Computed values

crystal, space group, system, method, ρ₀λ product along a (constant mean free path approximation) [×10⁻¹⁶ Ω m²], "(ρ₀λ)_c, constant mean free path [×10⁻¹⁶ Ω m²]", "ρλ product (constant mean free path, from the direction-averaged conductivity) [×10⁻¹⁶ Ω m²]"
hexagonal Mg3Pd, P6_3cm, DFT-r2SCAN optimised crystal structure, DFT-PBEsol, 12.6, 11.3, 12.2